| crystal | symmetry | method | Bader partial charge averaged over Cu sites [e] | Bader partial charge averaged over Ni sites [e] | Bader partial charge averaged over Au sites [e] | Bader partial charge averaged over O sites [e] |
|---|---|---|---|---|---|---|
| orthorhombic AuCuNiO$_{4}$ | No. 74 | r²SCAN+U | 0.95 | 1.34 | 1.53 | -0.95 |